Relaxed structures from a DFT study of the reaction NH2* + H* → NH3(g) (recombinative desorption) at two neighbouring top atoms (Ga-NH2 and Ga-H) on otherwise H-covered Al0.5Ga0.5N(0001); H on three top atoms in four

They can include metastable forms, forms that only their symmetry keeps from distorting, and reference structures, such as a clean host or a free molecule. Many lattices were held, and may come from another functional. Learned potentials proposed many of the starting structures, and made any amorphous part.

A slab (23 Al, 3 B, 9 F, 25 Ga, 19 H and 49 N atoms), relaxed in r2SCAN+rVV10 with the first 45 atoms held:
128
Lattice="10.8785 0 0 -5.4393 9.421 0 0 0 25" pbc="T T F"
F 3.048 1.156 6
F 8.353 2.062 6
F -0.523 3.063 6
F -2.391 4.296 6
F 2.914 5.202 6
F 4.916 6.203 6
F 3.048 7.436 6
F -2.525 8.343 6
F -0.523 9.344 6
B 3.626 0 6.457
B -1.813 3.14 6.457
B 3.626 6.281 6.457
H 9.065 0 6.987
H 0.906 1.57 6.987
H 6.346 1.57 6.987
H 3.626 3.14 6.987
H 0.906 4.71 6.987
H 6.346 4.71 6.987
H -1.813 6.281 6.987
H -4.533 7.851 6.987
H 0.906 7.851 6.987
N 3.626 0 7.997
N 9.065 0 7.997
N 0.906 1.57 7.997
N 6.346 1.57 7.997
N -1.813 3.14 7.997
N 3.626 3.14 7.997
N 0.906 4.71 7.997
N 6.346 4.71 7.997
N -1.813 6.281 7.997
N 3.626 6.281 7.997
N -4.533 7.851 7.997
N 0.906 7.851 7.997
Ga 1.813 0 8.61
Ga 7.252 0 8.61
Ga -0.906 1.57 8.61
Al 4.533 1.57 8.61
Ga 1.813 3.14 8.61
Ga 7.252 3.14 8.61
Al -0.907 4.71 8.61
Al 4.533 4.71 8.61
Al -3.626 6.281 8.61
Al 1.813 6.281 8.61
Al -0.907 7.851 8.61
Ga 4.533 7.851 8.61
N 4.59 1.577 10.497
N 1.786 3.178 10.537
N -0.89 4.667 10.501
N 4.534 4.715 10.473
N -3.646 6.333 10.478
N 1.751 6.283 10.496
N -0.847 7.853 10.495
N 9.922 1.558 10.571
N 7.276 3.094 10.56
N 4.547 7.906 10.56
N -3.645 9.392 10.562
N 1.819 9.414 10.566
Ga 6.361 4.711 11.138
Ga -1.802 6.284 11.14
Ga 3.607 6.302 11.143
Ga 3.643 0.003 11.171
Ga 0.889 1.573 11.183
Al 6.362 1.555 11.168
Al -1.81 3.135 11.156
Ga 3.627 3.138 11.159
Al 0.894 4.725 11.154
Al 0.923 7.853 11.16
Al 6.327 7.856 11.172
Al 3.615 9.42 11.184
N 0.898 4.721 13.043
N 0.967 7.849 13.048
N 3.641 0.015 13.141
N 0.927 1.622 13.114
N 6.378 1.563 13.061
N -1.832 3.18 13.068
N 3.595 3.185 13.092
N 6.342 4.681 13.053
N 3.589 6.242 13.081
N -1.793 6.259 13.068
N 6.317 7.845 13.051
N 3.584 9.408 13.069
Al 4.555 4.724 13.619
Ga 9.97 1.546 13.711
Ga 4.555 1.64 13.744
Al 7.234 3.14 13.653
Al 1.801 3.18 13.716
Al -0.893 4.725 13.651
Al 1.801 6.27 13.695
Ga 7.249 6.279 13.743
Ga -0.857 7.82 13.72
Ga -3.672 9.417 13.74
Al 1.81 9.419 13.729
Ga 4.5 7.824 13.787
N 4.635 4.724 15.433
N 7.227 3.088 15.549
N -0.898 4.731 15.54
N 7.24 0.008 15.604
N 1.781 3.2 15.588
N -3.603 6.303 15.647
N 1.746 6.27 15.577
N 9.979 1.498 15.68
N -0.863 7.894 15.681
N -3.609 9.418 15.693
N 4.525 1.619 15.769
N 4.473 7.828 15.751
Al 3.636 0.017 15.916
Ga 9.069 3.128 15.897
Ga 3.596 3.325 16.244
Al 0.856 4.726 16.249
Ga 3.579 6.142 16.231
Al 6.378 1.555 16.322
Ga 6.377 4.711 16.3
Al 0.951 7.86 16.292
Ga 0.941 1.608 16.415
Ga -1.81 6.292 16.4
Al 3.57 9.398 16.36
Ga 6.331 7.825 16.451
N 3.443 4.732 17.748
H 0.703 4.665 17.834
H 9.014 0.051 17.945
H 6.409 1.644 17.909
H 6.321 4.641 17.856
H -1.768 6.226 17.943
H 1.02 7.817 17.881
H 1.028 1.643 17.964
H -4.497 7.828 18.001
H 4.284 4.744 18.325
H 2.63 4.736 18.362

A slab (23 Al, 3 B, 9 F, 25 Ga, 19 H and 49 N atoms), relaxed in r2SCAN+rVV10 with the first 45 atoms held:
128
Lattice="10.8785 0 0 -5.4393 9.421 0 0 0 25" pbc="T T F"
F 3.048 1.156 6
F 8.353 2.062 6
F -0.523 3.063 6
F -2.391 4.296 6
F 2.914 5.202 6
F 4.916 6.203 6
F 3.048 7.436 6
F -2.525 8.343 6
F -0.523 9.344 6
B 3.626 0 6.457
B -1.813 3.14 6.457
B 3.626 6.281 6.457
H 9.065 0 6.987
H 0.906 1.57 6.987
H 6.346 1.57 6.987
H 3.626 3.14 6.987
H 0.906 4.71 6.987
H 6.346 4.71 6.987
H -1.813 6.281 6.987
H -4.533 7.851 6.987
H 0.906 7.851 6.987
N 3.626 0 7.997
N 9.065 0 7.997
N 0.906 1.57 7.997
N 6.346 1.57 7.997
N -1.813 3.14 7.997
N 3.626 3.14 7.997
N 0.906 4.71 7.997
N 6.346 4.71 7.997
N -1.813 6.281 7.997
N 3.626 6.281 7.997
N -4.533 7.851 7.997
N 0.906 7.851 7.997
Ga 1.813 0 8.61
Ga 7.252 0 8.61
Ga -0.906 1.57 8.61
Al 4.533 1.57 8.61
Ga 1.813 3.14 8.61
Ga 7.252 3.14 8.61
Al -0.907 4.71 8.61
Al 4.533 4.71 8.61
Al -3.626 6.281 8.61
Al 1.813 6.281 8.61
Al -0.907 7.851 8.61
Ga 4.533 7.851 8.61
N 4.591 1.58 10.491
N 1.785 3.176 10.537
N -0.889 4.674 10.505
N 4.533 4.719 10.478
N -3.644 6.321 10.492
N 1.76 6.281 10.512
N -0.849 7.835 10.482
N -3.657 9.389 10.543
N 9.919 1.565 10.568
N 7.276 3.114 10.56
N 4.549 7.892 10.572
N 1.818 9.405 10.552
Al 6.378 1.559 11.136
Ga -1.805 9.404 11.13
Ga 0.891 1.568 11.18
Al -1.81 3.148 11.157
Ga 3.627 3.144 11.161
Al 0.891 4.72 11.158
Ga 6.344 4.715 11.176
Ga -1.802 6.284 11.171
Ga 3.612 6.287 11.177
Al 0.909 7.851 11.16
Al 6.34 7.852 11.173
Al 3.615 9.419 11.158
N 6.43 1.562 13.002
N 3.587 9.407 13.031
N 0.926 1.611 13.107
N -1.831 3.207 13.07
N 3.592 3.174 13.094
N 0.898 4.714 13.052
N 6.294 4.677 13.119
N -1.793 6.265 13.114
N -4.525 7.845 13.051
N 0.935 7.849 13.05
N -1.81 9.409 13.053
N 3.597 6.222 13.162
Ga 4.58 1.571 13.613
Ga 9.96 1.555 13.675
Al 7.234 3.139 13.651
Al 1.798 3.16 13.715
Al -0.883 4.738 13.688
Al 4.522 4.663 13.744
Al 1.764 6.278 13.674
Ga 4.542 7.866 13.719
Al 1.816 9.408 13.685
Ga 1.818 0.005 13.765
Ga 7.245 6.271 13.785
Ga -0.899 7.868 13.797
N 4.654 1.535 15.484
N 7.225 3.12 15.549
N 9.925 1.508 15.622
N 1.775 3.156 15.591
N -0.851 4.74 15.599
N 1.72 6.295 15.574
N 1.827 9.399 15.554
N 1.844 0.021 15.699
N 4.487 4.631 15.697
N 7.242 6.269 15.695
N 4.523 7.882 15.685
N -0.92 7.957 15.767
Ga -1.813 3.154 15.893
Ga 3.573 6.274 15.943
Al 6.396 1.533 16.184
Ga 3.578 2.944 16.247
Al 3.631 0.164 16.25
Al 0.928 4.706 16.288
Al 0.913 7.897 16.305
Al 3.565 9.413 16.319
Ga 0.856 1.579 16.384
Ga 6.353 4.686 16.419
Ga -1.814 6.313 16.438
Ga -4.51 7.855 16.45
N 3.498 1.491 17.745
H 6.325 1.579 17.784
H 9.009 0.037 17.904
H 0.719 1.654 17.927
H 1.048 4.692 17.877
H 1.043 7.866 17.889
H 6.342 4.583 17.965
H -1.79 6.191 17.983
H -4.522 7.864 18.001
H 4.394 1.554 18.236
H 2.758 1.496 18.443

A slab (23 Al, 3 B, 9 F, 25 Ga, 19 H and 49 N atoms), relaxed in r2SCAN+rVV10 with the first 45 atoms held:
128
Lattice="10.8785 0 0 -5.4393 9.421 0 0 0 25" pbc="T T F"
F 3.048 1.156 6
F 8.353 2.062 6
F -0.523 3.063 6
F -2.391 4.296 6
F 2.914 5.202 6
F 4.916 6.203 6
F 3.048 7.436 6
F -2.525 8.343 6
F -0.523 9.344 6
B 3.626 0 6.457
B -1.813 3.14 6.457
B 3.626 6.281 6.457
H 9.065 0 6.987
H 0.906 1.57 6.987
H 6.346 1.57 6.987
H 3.626 3.14 6.987
H 0.906 4.71 6.987
H 6.346 4.71 6.987
H -1.813 6.281 6.987
H -4.533 7.851 6.987
H 0.906 7.851 6.987
N 3.626 0 7.997
N 9.065 0 7.997
N 0.906 1.57 7.997
N 6.346 1.57 7.997
N -1.813 3.14 7.997
N 3.626 3.14 7.997
N 0.906 4.71 7.997
N 6.346 4.71 7.997
N -1.813 6.281 7.997
N 3.626 6.281 7.997
N -4.533 7.851 7.997
N 0.906 7.851 7.997
Ga 1.813 0 8.61
Ga 7.252 0 8.61
Ga -0.906 1.57 8.61
Al 4.533 1.57 8.61
Ga 1.813 3.14 8.61
Ga 7.252 3.14 8.61
Al -0.907 4.71 8.61
Al 4.533 4.71 8.61
Al -3.626 6.281 8.61
Al 1.813 6.281 8.61
Al -0.907 7.851 8.61
Ga 4.533 7.851 8.61
N 4.592 1.58 10.497
N 1.79 3.178 10.538
N -0.89 4.667 10.499
N 4.535 4.718 10.48
N -3.645 6.321 10.483
N 1.758 6.282 10.503
N -0.85 7.843 10.49
N 9.922 1.567 10.565
N 7.276 3.105 10.566
N 4.546 7.902 10.567
N -3.649 9.393 10.55
N 1.818 9.417 10.557
Al 0.92 7.857 11.147
Al 9.054 0.01 11.168
Ga 0.888 1.572 11.183
Al 6.369 1.561 11.164
Al -1.81 3.14 11.167
Ga 3.629 3.142 11.168
Al 0.889 4.72 11.152
Ga 6.353 4.71 11.171
Ga -1.803 6.275 11.151
Ga 3.611 6.293 11.16
Al 6.339 7.852 11.16
Ga -1.802 9.418 11.153
N 9.021 0.007 13.041
N 0.89 4.719 13.038
N 6.344 7.836 13.029
N 0.96 7.856 13.031
N 0.924 1.621 13.103
N 6.397 1.567 13.051
N -1.834 3.193 13.08
N 3.602 3.178 13.106
N 6.314 4.674 13.107
N -1.797 6.244 13.084
N 3.596 6.233 13.134
N -1.804 9.42 13.104
Ga -0.901 1.559 13.741
Ga 4.563 1.599 13.689
Al 7.241 3.139 13.683
Al 1.794 3.17 13.728
Al -0.888 4.72 13.688
Al 4.54 4.693 13.701
Al 1.769 6.273 13.657
Ga -0.868 7.817 13.711
Ga 4.535 7.881 13.701
Al 1.817 9.42 13.713
Ga 1.765 0.005 13.754
Ga 7.247 6.275 13.773
N 7.242 0.002 15.588
N 7.217 3.106 15.588
N 1.803 3.226 15.566
N -0.858 4.727 15.596
N 4.548 4.709 15.612
N 1.732 6.313 15.554
N 4.557 1.548 15.669
N 9.959 1.504 15.682
N -3.618 6.269 15.679
N -0.865 7.871 15.669
N 4.522 7.908 15.659
N -3.605 9.387 15.675
Ga -1.793 3.125 15.944
Ga 3.583 6.307 15.884
Al -1.82 9.407 15.893
Ga 3.571 3.138 16.199
Al 9.018 0.008 16.334
Al 6.373 1.538 16.277
Al 0.931 4.713 16.268
Al 0.929 7.886 16.297
Ga 6.368 4.707 16.396
Ga -1.803 6.284 16.413
Ga -4.52 7.848 16.443
Ga 0.935 1.587 16.782
H 6.283 1.624 17.878
H 6.289 4.622 17.948
H 1.076 4.78 17.861
H 0.962 7.857 17.884
H 3.52 9.386 17.922
H -1.768 6.24 17.961
H 6.301 7.775 17.99
N 3.652 3.094 18.223
H 2.801 2.594 18.516
H 4.485 2.582 18.526
H 3.656 4.007 18.671

A slab (23 Al, 3 B, 9 F, 25 Ga, 16 H and 48 N atoms), relaxed in r2SCAN+rVV10 with the first 45 atoms held:
124
Lattice="10.8785 0 0 -5.4393 9.421 0 0 0 25" pbc="T T F"
F 3.048 1.156 6
F 8.353 2.062 6
F -0.523 3.063 6
F -2.391 4.296 6
F 2.914 5.202 6
F 4.916 6.203 6
F 3.048 7.436 6
F -2.525 8.343 6
F -0.523 9.344 6
B 3.626 0 6.457
B -1.813 3.14 6.457
B 3.626 6.281 6.457
H 9.065 0 6.987
H 0.906 1.57 6.987
H 6.346 1.57 6.987
H 3.626 3.14 6.987
H 0.906 4.71 6.987
H 6.346 4.71 6.987
H -1.813 6.281 6.987
H -4.533 7.851 6.987
H 0.906 7.851 6.987
N 3.626 0 7.997
N 9.065 0 7.997
N 0.906 1.57 7.997
N 6.346 1.57 7.997
N -1.813 3.14 7.997
N 3.626 3.14 7.997
N 0.906 4.71 7.997
N 6.346 4.71 7.997
N -1.813 6.281 7.997
N 3.626 6.281 7.997
N -4.533 7.851 7.997
N 0.906 7.851 7.997
Ga 1.813 0 8.61
Ga 7.252 0 8.61
Ga -0.906 1.57 8.61
Al 4.533 1.57 8.61
Ga 1.813 3.14 8.61
Ga 7.252 3.14 8.61
Al -0.907 4.71 8.61
Al 4.533 4.71 8.61
Al -3.626 6.281 8.61
Al 1.813 6.281 8.61
Al -0.907 7.851 8.61
Ga 4.533 7.851 8.61
N 4.592 1.579 10.498
N 1.789 3.177 10.541
N -0.894 4.666 10.497
N 4.535 4.716 10.482
N -3.647 6.319 10.483
N 1.759 6.284 10.501
N -0.848 7.84 10.488
N -3.651 9.389 10.548
N 9.92 1.565 10.563
N 7.275 3.104 10.566
N 4.545 7.901 10.568
N 1.819 9.416 10.558
Al 0.884 4.725 11.141
Ga -1.802 9.412 11.146
Al 9.055 0.009 11.174
Ga 0.883 1.567 11.179
Al 6.371 1.559 11.162
Al -1.81 3.137 11.168
Ga 3.63 3.14 11.167
Ga 6.353 4.709 11.173
Ga -1.805 6.275 11.152
Ga 3.611 6.293 11.161
Al 6.337 7.849 11.161
Al 0.92 7.857 11.15
N 9.028 0.008 13.049
N 6.403 1.565 13.05
N 0.881 4.73 13.021
N 6.342 7.833 13.028
N 0.959 7.857 13.034
N 0.923 1.615 13.098
N -1.832 3.188 13.08
N 3.604 3.172 13.118
N 6.314 4.671 13.111
N -1.801 6.248 13.084
N 3.596 6.229 13.136
N -1.802 9.415 13.092
Ga 1.775 -0.001 13.75
Ga 4.574 1.578 13.675
Al 7.245 3.137 13.688
Al 1.774 3.18 13.679
Al -0.895 4.722 13.683
Al 4.543 4.696 13.7
Al 1.768 6.275 13.66
Ga -0.871 7.819 13.723
Ga 4.536 7.876 13.71
Al 1.823 9.417 13.72
Ga -0.895 1.558 13.762
Ga 7.246 6.274 13.779
N 1.761 3.249 15.523
N 7.252 0.001 15.589
N 7.222 3.103 15.585
N -0.872 4.732 15.583
N 4.535 4.687 15.635
N 1.731 6.314 15.555
N 4.568 1.533 15.677
N 9.985 1.506 15.715
N 7.249 6.263 15.682
N -0.865 7.874 15.68
N 4.521 7.894 15.665
N -3.596 9.379 15.665
Ga 3.576 6.299 15.912
Ga -1.79 3.123 15.952
Ga 3.537 3.094 16.034
Al -1.821 9.4 15.96
Al 9.027 0.003 16.349
Al 6.397 1.538 16.308
Al 0.906 4.733 16.274
Al 0.935 7.89 16.307
Ga 6.376 4.692 16.423
Ga -1.811 6.28 16.418
Ga -4.523 7.843 16.448
Ga 1.031 1.6 16.761
H 6.357 1.597 17.893
H 0.985 4.776 17.858
H 0.974 7.857 17.889
H 3.542 9.36 17.932
H 6.313 4.618 17.965
H -1.776 6.236 17.963
H 6.309 7.805 17.993
